Calculated properties

| formula | symmetry | case | functional | remark | result |
|---|---|---|---|---|---|
| gaseous Cu(hfac)(vtms) | - | name: (hexafluoroacetylacetonato)(vinyltrimethylsilane)copper | G0W0@ωB97X-D3(BJ)//ωB97X-D3(BJ) | not checked against measurements | vertical ionization energy from occupied level 19 (counted from the HOMO, degenerate levels as one) 15.1 eV; vertical ionization energy from occupied level 20 (counted from the HOMO, degenerate levels as one) 15.7 eV; vertical ionization energy from occupied level 21 (counted from the HOMO, degenerate levels as one) 15.8 eV; vertical ionization energy from occupied level 22 (counted from the HOMO, degenerate levels as one) 15.9 eV; vertical ionization energy from occupied level 23 (counted from the HOMO, degenerate levels as one) 16.1 eV; vertical ionization energy from occupied level 24 (counted from the HOMO, degenerate levels as one) 16.8 eV |
| ligand substitution in aqueous medium ([Zr(OH)<sub>4</sub>(H<sub>2</sub>O)<sub>2</sub>] + C<sub>7</sub>H<sub>5</sub>NO<sub>4</sub> ⇄ [Zr(C<sub>7</sub>H<sub>3</sub>NO<sub>4</sub>)(OH)<sub>2</sub>(H<sub>2</sub>O)<sub>2</sub>] + 2 H<sub>2</sub>O) | - | ligand, in any protonation state: dipicolinate | PBE0-D3(BJ)/SMD//B3LYP-D4 with no outer waters | not checked against measurements, and ωB97M-V/SMD's mean absolute error on binding constants is 9.3 log units | log10(K<sub>eq</sub>) at T = 25 °C 18.5 |
| ordered In<sub>0.25</sub>Al<sub>0.75</sub>As | P-43m, cubic | Ir substitutional on In (Ir<sub>In</sub>), atomically ordered alloy | hybrid DFT (HSE06) | a charge may not be stable; a further charge may be stable | highest thermodynamically stable charge state 2 e; lowest stable charge state -3 e |
| elementary step SiI<sub>3</sub>N(C(CH<sub>3</sub>)(NCH(CH<sub>3</sub>)<sub>2</sub>))(CH(CH<sub>3</sub>)<sub>2</sub>)(ads) → SiI<sub>2</sub>N(C(CH<sub>3</sub>)(NCH(CH<sub>3</sub>)<sub>2</sub>))(CH(CH<sub>3</sub>)<sub>2</sub>)(ads) + I(ads) on NiSi(010) with Ni/Si termination, indexed with axes b < a < c | - | - | rev-vdW-DF2 | this method missed its lab check; the surface itself rearranges | energy of the activated complex relative to the reactant in the gas phase -0.72 eV |
| hydroxylated monoclinic HfO2(001), with 7.6 bridging OH per nm², then modified (OH replaced by Cl: 1.9 per nm²) | - | recoil ejection of HfCl from the surface, 1.06 nm² cell, 0 K, initial velocity along the outward normal given to the whole HfCl unit, which is anchored by 5 Hf-O bonds and whose Hf sits 2.25 Å below the top atom | r²SCAN+rVV10 on r²SCAN geometries | not checked against measurements | single-point removal energy of neutral HfCl with no geometry optimization 21.01 eV |
| Mo (molybdenum) | Im-3m, cubic | sulfur atoms randomly occupying molybdenum lattice sites, c = 6.0/100 per lattice site | DFT (PBEsol) | - | minimum S–S nearest-neighbor distance 3.10 Å; minimum S–Mo nearest-neighbor distance 2.37 Å; minimum Mo–Mo nearest-neighbor distance 2.60 Å |
| In-Ga-O in the amorphous phase (In:Ga at. ratio 2:1) | - | In atom (bonded to 6 O; 3.07 Å from the defect) at interstitial H (charge +1; as a hydroxyl; nearest metals In at 2.5 Å, In at 2.5 Å, In at 2.6 Å, In at 2.9 Å and Ga at 3.0 Å) | DFT (r2SCAN) | such values missed their lab check, which had only other elements; a learned potential made the glass | quadrupole coupling constant C_Q of ¹¹⁵In 168 MHz; asymmetry parameter η of the electric field gradient tensor 0.26 |
| amorphous 1:1:2 indium-gallium-zinc oxide | - | In atom (bonded to 5 O; to 6 O without the defect; 3.88 Å from the defect) at an O vacancy with one H 4.8 Å away (charge -1; as H on metal; the missing O was bonded to 1 In and 2 Zn; the metals nearest to the vacant site are In at 1.4 Å, Zn at 2.0 Å, Zn at 2.5 Å, Zn at 3.1 Å and Zn at 3.3 Å) | HSE06 on r²SCAN geometries | such values missed their lab check, which had only other elements; a learned potential made the glass; metals trap two of the electrons, and in HSE06 such forms are almost never as stable as charge +1 | quadrupole coupling constant C_Q of ¹¹⁵In 282 MHz |
| BiSbTe3 | P2/m | interstitial N, an ordered alloy, with the pure elements as reservoirs | r²SCAN+rVV10 with HSE06 band edges | an unsure finite-size correction; a lower state may be missing; not checked against measurements | formation energy for E<sub>F</sub> in the middle of the band gap 2.25 eV; defect charge state q (E<sub>F</sub> at midgap) -1 e |
| reaction Al(CH3CH(CH2)CH3)2(Cp)* → Al(CH3CH(CH2)CH3)2* + (Cp)* on Al/Cu-terminated η2-CuAl(001) (axes b < c < a) | - | - | r²SCAN+rVV10//rev-vdW-DF2 | this method puts whole depositions too far uphill; an adsorbate's ring lies on the surface, and has nearly left its metal | Δ<sub>r</sub>E for separately adsorbed species -0.33 eV |
| cubic scandium oxide | - | Al substitutional on Sc (Al<sub>Sc</sub>), Sc sublattice position coordinated by 6 O atoms, mean separation 2.12 Å, total spin magnetization 1 μB (charge state +1), 0 μB (charge state 0), metastable state of the 0 defect | hybrid DFT (HSE06) | such values missed their lab check | effective vibrational energy ħΩ of the charge +1 state along the +1/0 configuration coordinate 38 meV; relaxation energy in charge state 0, from the equilibrium geometry of charge state +1 1.40 eV; S (q = 0, from the q = +1 geometry) 32; effective vibrational energy ħΩ of the charge 0 state along the +1/0 configuration coordinate 39 meV; 0 K emission peak width (FWHM) for capture of a CBM electron by the +1 charge state 0.58 eV |
| entrance-channel complex of the gas-phase CuI + SiCl<sub>4</sub> → CuCl + SiCl<sub>3</sub>I exchange reaction | - | singlet state | PW6B95-D3(BJ)//ωB97X-D3(BJ) | not checked against measurements | enthalpy change from the free reactants at 298 K -64.3 kJ mol⁻¹ |
| dissociation of cyclo[C(CH<sub>3</sub>)(SiI)CHCHCHCH]* into cyclo[C(CH<sub>3</sub>)(Si)CHCHCHCH]* and I* on Sc/Si-terminated ScSi(010) (c < a < b setting) | - | - | rev-vdW-DF2 | this method missed its lab check | energy barrier for the surface reaction from the adsorbed initial state 0.03 eV |
| bare AlN(000-1)-2×2 surface with Al adatoms | - | reaction B(C2H5)3(g) → B(C2H5)2* + C2H5* (dissociative adsorption; B(C2H5)2 goes to the N rest atom and C2H5 to the Al adatom) at an adatom and the nearest rest atom (bare Al and bare N), surface cell area 1.00 nm² | rev-vdW-DF2//r²SCAN+rVV10 | r2SCAN+rVV10 missed its lab check on barriers | activation energy from the adsorbed state 0.47 eV; TS energy vs. separated reactants -0.88 eV; reverse reaction barrier 1.90 eV; ΔE‡_overall, largest rise from any state to a subsequent one 0.47 eV |
| •N≡Ga3 dangling bond with an added F, near the interface of Si<sub>3</sub>N<sub>4</sub> on polar-face GaN | - | depth 1.0 Å in the GaN, N-polar (000-1) face against Si<sub>3</sub>N<sub>4</sub>, interface 2 | hybrid DFT (HSE06) | one site in one model; the passivant doesn't stay bonded at the defect; the defect moves or rebonds away from this site; its depth differs with its charge | spin-only total magnetic moment of the supercell, charge state -2 0.00 μB; d(F–Si), shortest bond of the F atom, q = -2 1.660 Å; IAO charge of the F atom, charge state -2 -0.57 e |
| the reaction RhCl(CO)2* → Rh(CO)2* + Cl* on Rh(111) precovered with 11.9 Al per nm² | - | 1.01 nm² cell | harmonic transition-state theory on rev-vdW-DF2 | this method missed its lab check on clean surfaces' barriers; the search may have missed a lower arrangement of the layer; may be too fast, as any rise to the separated fragments isn't counted | log10 of the reaction probability per incident gas molecule at 300 °C 0.0 |